DFT results

| crystal | space group | system | method | remark | highest-frequency Γ mode without LO–TO splitting [cm^-1] |
|---|---|---|---|---|---|
| AgCu₅Sn₂ | Amm2, No. 38 | - | SevenNet-l3i5 (machine-learned potential) | without LO-TO splitting | 197 |
| SnZnO2 | P3m1 | - | SevenNet-0 (machine-learned potential) | without LO-TO splitting | 443 |
| calcium diiodide | P6₃mc, No. 186 | - | PBE+D3(BJ) | without LO-TO splitting | 227 |
| rock-salt LaSe | Fm-3m | at 1.5 GPa | rev-vdW-DF2 | without LO-TO splitting | 189 |